crystal  symmetry  system  functional  remark  result
aluminum nitride  -  Al-site B adjacent to Al-site B, charge +1, spin 1/2, about C1 symmetry, nucleus: N with 1 B at 1.66 Å and 3 Al at 1.93 to 1.95 Å, 2.49 Å from the atom with the most spin  DD-PBE0 on HSE06 geometries  -  isotropic ¹⁴N hyperfine coupling a 15.6 MHz; axial ¹⁴N hyperfine coupling b (A∥ = a + 2b) 4.61 MHz; quadrupole coupling eQVzz/h of ¹⁴N 1.54 MHz; net spin on the atom (in its Voronoi cell) 0.085 electrons
gallium nitride  -  Ga-site Be adjacent to Ga-site Zn, charge -1, spin 1/2, about C1 symmetry, nucleus: N with 1 Be at 1.83 Å and 3 Ga at 1.94 to 1.95 Å, 2.82 Å from the atom with the most spin  r²SCAN on HSE06 geometries  in a test radical the isotropic part was over 25% off the all-electron value  isotropic ¹⁴N hyperfine coupling a 13.1 MHz; axial ¹⁴N hyperfine coupling b (A∥ = a + 2b) 4.39 MHz
h-boron nitride  P63/mmc, No. 194  B on the N site adjacent to B on the N site, at the measured lattice, charge -1, spin 1/2, about Cs symmetry, nucleus: N with 3 B at 1.46 to 1.51 Å, 2.74 Å from the atom with the most spin, mean of 2 alike  HSE  -  isotropic ¹⁴N hyperfine coupling a 0.60 MHz; axial ¹⁴N hyperfine coupling b (A∥ = a + 2b) 0.56 MHz; quadrupole coupling eQVzz/h of ¹⁴N -0.29 MHz; field-gradient asymmetry η 0.53; net spin on the atom (in its Voronoi cell) 0.010 electrons; net p spin on the atom (in its PAW sphere) 0.004 electrons
beta-silicon nitride  P63/m, No. 176  Si-site Al adjacent to Si-site Hf, charge 0, spin 1/2, about Cs symmetry, nucleus: N with 3 Si at 1.75 to 1.77 Å, 2.83 Å from the atom with the most spin, mean of 2 alike  DD-PBE0 on HSE06 geometries  -  isotropic ¹⁴N hyperfine coupling a 7.99 MHz; axial ¹⁴N hyperfine coupling b (A∥ = a + 2b) 5.80 MHz; quadrupole coupling eQVzz/h of ¹⁴N -1.22 MHz; net spin on the atom (in its Voronoi cell) 0.102 electrons